formula & system & functional & remark & harmonic wavenumber [cm⁻¹] \\
\hline
amorphous SiO2 with 4.1 OH per nm² & loss peak (mostly the O-H stretch of OH bonded to Si) in the infrared difference spectrum (after less before, reacting groups only, field normal to the surface, 20 cm-1 line width) of the step O-H* + SiMe3(NMe2) → O-SiMe2(NMe2)* + CH4, 1.5 nm² cell & r²SCAN+rVV10 & such values missed their lab check in r2SCAN+rVV10; one small patch, and a learned potential made the glass; noisy force constants; the product may have lower forms & 3861 \\
Si(001)-(2×1) slab with the remaining surface sites passivated by hydrogen & gain peak (mostly the Sb-H stretch of SbH2 bonded to Ge) in the infrared difference spectrum (after less before, reacting groups only, field normal to the surface, 20 cm-1 line width) of the step SbH3(g) → SbH2* + H* (at the two atoms of one dimer (bare Ge and bare Ge)), cell area 2.4 nm² & r²SCAN+rVV10 & the product may have lower forms & 1933 \\